{"compound": "amorphous phase of In-Ga-Zn-O with 1:1:2 cation stoichiometry", "system": "O atom (bonded to 1 Ga and 3 Zn; 3.50 Å from the defect) at an O vacancy holding one H (charge +1; as H on metal; the missing O was bonded to 2 Ga and 1 Zn; nearest metals Ga at 1.7 Å, Zn at 2.1 Å, Ga at 2.4 Å, Zn at 3.5 Å and Zn at 3.6 Å)", "method": "LAK on r2SCAN geometries", "remark": "such values missed their lab check; a learned potential made the glass", "C_Q(¹⁷O) [MHz]": -3.28}
{"compound": "the reaction Si2H6* → SiH3SiH2* + H* on Co/Si-terminated CoSi(100) precovered with 8.5 Cl per nm²", "system": "1.17 nm² cell", "method": "r2SCAN+rVV10//rev-vdW-DF2", "remark": "the same calculation in rev-vdW-DF2 missed its lab check on clean surfaces' barriers; the surface itself rearranges; it may split as it lands; the layer rearranges into a higher form than its reference, and a lower one may exist; the slab's lower magnetic state isn't used", "activation energy from the adsorbed reactant [eV]": 0.95}